scandium trialuminide [Pm-3m], one I atom captured by the Al monovacancy by PBEsol on rescaled r2SCAN geometries (remark: not checked against measurements; the small cell strains the interstitial, raising its energy) => log10 of the vacancies per host atom needed to trap half of the I (100 °C) -57.5, log10 of the vacancies per host atom needed to trap half of the I (400 °C) -31.9, log10 of the vacancies per host atom needed to trap half of the I (800 °C) -20.0
gas-phase reaction Ti(N(CH3)2)4 → Ti(CH3NCH2)(N(CH3)2)2 + HN(CH3)2 by r2SCAN-D4//PBE0-D3(BJ) (remark: not checked against measurements) => reaction enthalpy at 298 K 212.1 kJ/mol
CH3NC(CH3)O_ads on ruthenium (0001) by rev-vdW-DF2 => net Bader charge on the adsorbate -0.45 e, work function change on adsorption (one adsorbate per 1.02 nm²) -1.21 eV, highest harmonic wavenumber of the adsorbate 3070 cm-1
O vacancy near the amorphous Al2O3/amorphous InGaZn4O7 interface, 5.0 Å from interface 1 in a-InGaZn4O7, coordinated by 1 Ga and 3 Zn by TASK (remark: one site in one model; a metastable level in HSE06; the glass itself may hold the carrier; includes a wider rearrangement of the stack; a lower structure may be missing; the same calculation in HSE06 missed its lab check) => transition level above valence band of amorphous InGaZn4O7 (+2/+1) 1.55 eV